First-principles data

| formula | symmetry | case | theory | result |
|---|---|---|---|---|
| SrHg₃Ga | I4mm, no. 107 | +0.75% uniaxial deformation along [100] | r²SCAN | frequency of the lowest Γ-point optical mode (negative values denote imaginary frequencies) 21.45 cm^-1 |
| Mg₂Pt₄Ag₂B | I4/mmm, no. 139 | - | HISS | calculated Eg 0.00 eV |